* Y3IrAg2(10-10) surface [#164], 4.3 Å thick layer: vdW-DF-C09 computed VBM–CBM gap 0.00 eV
* Y2C (yttrium hypocarbide) [#227], (001) surface plane, 5.1 Å thick layer: MS0 ionization potential 2.80 eV